Computed values

## TiNbSn₂Sb₂ in P4mm, no. 99
DFT (r2SCAN) results
electrons per atom (filled shells, Sn 5p): 2.7
electrons per atom (filled shells, Sb 5s): 1.6
band centre from the Fermi level (filled shells, Sb 5s): -9.32 eV
electrons per atom (filled shells, Sb 5p): 3.4
band centre from the Fermi level (filled shells, Sb 5p): -2.90 eV

## Ag₄Au₅Sn in P4/mmm, no. 123
DFT (r2SCAN) results
electrons per atom (filled shells, Sn 5p): 2.6
band centre from the Fermi level (filled shells, Sn 5p): -4.17 eV

## Ca₂Pt₄Ge₃Bi in P4̄m2, no. 115
DFT (r2SCAN) results
electrons per atom (filled shells, Pt 5d): 9.1
band centre from the Fermi level (filled shells, Pt 5d): -3.68 eV
electrons per atom (filled shells, Ge 4s): 1.6
band centre from the Fermi level (filled shells, Ge 4s): -9.11 eV
electrons per atom (filled shells, Ge 4p): 3.0
band centre from the Fermi level (filled shells, Ge 4p): -3.90 eV

## BaPtCuGa₅ in Imm2, no. 44
DFT (r2SCAN) results
electrons per atom (filled shells, Ba 5p): 5.9
band centre from the Fermi level (filled shells, Ba 5p): -13.53 eV
electrons per atom (filled shells, Pt 5d): 9.0
band centre from the Fermi level (filled shells, Pt 5d): -4.08 eV
electrons per atom (filled shells, Cu 3d): 9.7
band centre from the Fermi level (filled shells, Cu 3d): -3.80 eV

## RhPt₃B in Immm, no. 71
DFT (r2SCAN) results
electrons per atom (filled shells, Rh 4d): 8.2
band centre from the Fermi level (filled shells, Rh 4d): -2.59 eV
electrons per atom (filled shells, Pt 5d): 8.9
band centre from the Fermi level (filled shells, Pt 5d): -3.37 eV
electrons per atom (filled shells, B 2p): 2.4
band centre from the Fermi level (filled shells, B 2p): -5.55 eV

## La2BiAs3 in Imm2
r2SCAN+rVV10 results
electrons per atom (filled shells, La 5d): 1.9
electrons per atom (filled shells, La 4f): 0.2
band centre from the valence band top (filled shells, La 4f): -1.08 eV
electrons per atom (filled shells, Bi 6s): 1.9
band centre from the valence band top (filled shells, Bi 6s): -10.59 eV
electrons per atom (filled shells, Bi 6p): 2.5

## Sc₄ZnGa in C2/m, no. 12
DFT (r2SCAN) results
electrons per atom (filled shells, Sc 3d): 1.9
band centre from the Fermi level (filled shells, Sc 3d): -1.22 eV
electrons per atom (filled shells, Zn 3d): 9.9
band centre from the Fermi level (filled shells, Zn 3d): -7.25 eV
electrons per atom (filled shells, Ga 4s): 1.3
band centre from the Fermi level (filled shells, Ga 4s): -6.42 eV

## AgBi₂VO₆ in R3, no. 146
DFT (r2SCAN) results
electrons per atom (filled shells, Ag 4d): 9.8
band centre from the valence band top (filled shells, Ag 4d): -1.93 eV
electrons per atom (filled shells, Bi 6s): 1.7
band centre from the valence band top (filled shells, Bi 6s): -8.61 eV
electrons per atom (filled shells, Bi 6p): 1.3
band centre from the valence band top (filled shells, Bi 6p): -4.26 eV

## Ag₂FeI₄ in I4̄2m, no. 121
r2SCAN+U+rVV10 results
electrons per atom (filled shells, Ag 4d): 9.9
band centre from the valence band top (filled shells, Ag 4d): -2.75 eV
electrons per atom (filled shells, Fe 3d): 6.3
band centre from the valence band top (filled shells, Fe 3d): -4.31 eV
electrons per atom (filled shells, I 5p): 5.5
band centre from the valence band top (filled shells, I 5p): -2.15 eV

## ScHf4Ti in C2
DFT (r2SCAN) results
electrons per atom (filled shells, Sc 3d): 1.8
band centre from the Fermi level (filled shells, Sc 3d): -1.38 eV
electrons per atom (filled shells, Hf 5d): 3.1
band centre from the Fermi level (filled shells, Hf 5d): -1.53 eV
electrons per atom (filled shells, Ti 3d): 2.8
band centre from the Fermi level (filled shells, Ti 3d): -1.16 eV

## Ca₂CuIn₈ in P4/mmm, no. 123
DFT (r2SCAN) results
electrons per atom (filled shells, Cu 3d): 9.7
band centre from the Fermi level (filled shells, Cu 3d): -3.52 eV
electrons per atom (filled shells, In 5s): 1.3
band centre from the Fermi level (filled shells, In 5s): -5.28 eV
electrons per atom (filled shells, In 5p): 2.1
band centre from the Fermi level (filled shells, In 5p): -2.99 eV

## Fe2TiV3(PO4)6 in P1
r2SCAN+U results
electrons per atom (filled shells, Fe 3d): 6.1
band centre from the valence band top (filled shells, Fe 3d): -4.12 eV
electrons per atom (filled shells, Ti 3d): 1.9
band centre from the valence band top (filled shells, Ti 3d): -5.89 eV
electrons per atom (filled shells, V 3d): 3.0
band centre from the valence band top (filled shells, V 3d): -3.18 eV

## Ni(NH3)6(I3)2 in C2/c
r2SCAN+U+rVV10 results
electrons per atom (filled shells, I 5p): 5.2
band centre from the valence band top (filled shells, I 5p): -1.62 eV

## Ag₄MnCl₇ in P1, no. 1
r2SCAN+U results
electrons per atom (filled shells, Ag 4d): 9.8
band centre from the Fermi level (filled shells, Ag 4d): -2.38 eV
electrons per atom (filled shells, Mn 3d): 5.2
band centre from the Fermi level (filled shells, Mn 3d): -3.18 eV
electrons per atom (filled shells, Cl 3p): 5.6
band centre from the Fermi level (filled shells, Cl 3p): -2.91 eV

## spinel CuCr₂Te₄
r2SCAN+rVV10 results
electrons per atom (filled shells, Cu 3d): 9.8
band centre from the Fermi level (filled shells, Cu 3d): -2.60 eV
electrons per atom (filled shells, Cr 3d): 4.9
band centre from the Fermi level (filled shells, Cr 3d): -2.08 eV
electrons per atom (filled shells, Te 5s): 1.8
band centre from the Fermi level (filled shells, Te 5s): -11.25 eV

## Rb₃PaNp₂Te₆ in C2/m, no. 12
r2SCAN+rVV10 results
electrons per atom (filled shells, Rb 4p): 6.0
band centre from the Fermi level (filled shells, Rb 4p): -12.72 eV
electrons per atom (filled shells, Pa 6d): 2.3
electrons per atom (filled shells, Pa 5f): 2.0
band centre from the Fermi level (filled shells, Pa 5f): -0.79 eV
electrons per atom (filled shells, Np 6d): 2.0